First-principles data

When Ag5Al3 in Cm is calculated with HSE06, the density of states within about 0.4 eV of the Fermi level is 0.190 states/eV per atom. When Zr2TaNb2VN2 in I4mm is calculated with vdW-DF, the density of states within about 0.4 eV of the Fermi level is 0.778 states/eV per atom. We ran PBEsol on a Si-for-Ga substitution (SiGa) (site 2 of 3) in Sr2Ga3Al in P-6m2 (1/12 substitution) and found that its density of states within about 0.4 eV of the Fermi level is 0.463 states/eV per atom. When a Fe-for-Ni substitution (FeNi) in epsilon-FeSi-type nickel monosilicide (1/16 substitution) is calculated with LDA (remark: doubtful: the average over energy may be far from the value at the Fermi level itself, and can even change the other way), the density of states within about 0.4 eV of the Fermi level is 0.353 states/eV per atom. We ran SCAN+rVV10 on a Re-for-Ti substitution (ReTi) in TiS (titanium monosulfide) in P-6m2 (1/18 substitution) and found that its density of states within about 0.4 eV of the Fermi level is 0.374 states/eV per atom. When Nb10Ge7 in P-31m is calculated with LDA, the density of states within about 0.4 eV of the Fermi level is 0.542 states/eV per atom. When Hf4Se7Te in P3m1 is calculated with optB88-vdW, the density of states within about 0.4 eV of the Fermi level is 0.173 states/eV per atom. When a neutral vacant Al site (VAl) in AlSnS2 in R-3m (supercell of 28 atoms) is calculated with r2SCAN+rVV10 (remark: doubtful: the average over energy may be far from the value at the Fermi level itself, and can even change the other way), the density of states within about 0.4 eV of the Fermi level is 0.076 states/eV per atom.